Computed values

α-titanium trichloride was studied in DFT (PBE), where its DOS within ~0.2 eV of EF equals 0.670 states/eV per atom, its spin polarization ratio near the Fermi energy equals 99.99 % and its highest spin magnetic moment among all atomic sites equals 0.922 μ_B.
Within DFT (PBE), a neutral N monovacancy (site 2 of 2) in β-silicon nitride (P6_3/m, #176) (periodic cell with 28 atoms) (remark: doubtful) is found to have a net μ_spin per cell of 0.439 μ_B and a highest spin magnetic moment among all atomic sites of 0.062 μ_B.
Within LDA+U, hexagonal SrMnO3 (strontium manganite) (P6_3/mmc, #194) (remark: not the ground state) is found to have a net spin moment of 0.60 μB/atom.
Within WC, wurtzite cadmium telluride (10-10) (P6_3mc, #186) (12.1-Å-thick slab) is found to have an E_vac − E_VBM of 5.35 eV. Measurements on CdTe (phase not stated) find an ionisation energy of 5.78 eV (p-type, quoted as hole affinity).
Within PW91, substitutional La in body-centered cubic lithium (1 of 54 replaced) is found to have a DOS within ~0.4 eV of EF of 0.523 states/eV per atom.
Within DFT (PBEsol), the (010) face of orthorhombic ZrP2 (zirconium diphosphide) (Pnma, #62) (3.5-Å-thick slab) is found to have a surface formation energy of 1.32 J/m².
A (100) film of PdNiGeSi (about 8 Å thick (on the ordered crystal's own axes), with Zr for the outermost Ge) was studied in DFT (PBE), where its avg. NN distance rNN equals 2.394 Å, its distance between the outermost atomic planes equals 7.013 Å and its substituent–host nearest-neighbor distance in the film equals 2.653 Å.
Within DFT (PBE), a free-standing 2D crystal of BiSbSTe2 is found to have an E_vac − E_VBM of 5.23 eV.
Within DFT (r2SCAN), tetragonal Pb3SSeTe (110) (I4mm, #107) (9.3-Å-thick slab) (remark: doubtful: it includes the strain energy of another functional's geometry) is found to have a surface formation energy of 0.23 J/m².
Within MS2, Cl substituting for O (site 2 of 2) in LiO (P-62m) (1 in 18) is found to have a net μ_spin per cell of 1 μ_B and a highest spin magnetic moment among all atomic sites of 0.081 μ_B.
rhombohedral In3Al2P3As2 (11-20) (R3m, #160) (6.1-Å-thick slab) was studied in PET-MAD-S 1.6 (machine-learned potential), where its surface formation energy equals 0.74 J/m².
Within DFT (PBE), orthorhombic HfTiSi4 (010) (Amm2, #38) (7.2-Å-thick slab) is found to have a surface formation energy of 1.90 J/m².
Within HSEsol, MgZnSiGeO6 (R3) (remark: doubtful: it includes the strain energy of another functional's geometry) is found to have an energy of mixing ΔE_mix (reference states: MgZnGe2O6 and MgZnSi2O6, both in space group R3) of 5.620 meV/atom.
orthorhombic RuAsN (100) (Pmn2_1, #31) (5.7-Å-thick slab) was studied in DFT (r2SCAN) (remark: doubtful: the gap is so narrow that the bands may be crossed or inverted), where its calculated Eg equals 0.03 eV.
orthorhombic WMoO6 (Pmn2_1, #31) was studied in rev-vdW-DF2, where its conduction-band effective mass equals 0.76 m₀.
chalcopyrite copper indium diselenide (110) (I-42d, #122) (4.1-Å-thick slab) was studied in DFT (PBEsol), where its surface formation energy equals 0.36 J/m².